At the r2SCAN+SOC level, the (001) surface of SrRhAs [P213] (6.5 Å film) shows a calculated electronic band gap of 0.00 eV.